Simulation summary

Fe2Al (I4_1/amd), (110)-oriented surface, 7.6 Å thick; HISS; net magnetization 1.90 μB/atom